First-principles data

When O-site N (N_O) (4-fold site) in ScHf2NbO8 in C2 (1 out of 16) is calculated with DFT-LDA (remark: doubtful: it includes the strain energy of another functional's geometry), the substitutional energy is 5.02 eV.